tetragonal Ir2 Zn1 Zr1 in P4/mmm, No. 123 | HSE12s | electronic DOS in a window of about ±0.2 eV centered on the Fermi energy: 0.157 states/eV per atom | average electron speed at the Fermi level: 5.632 10⁵ m/s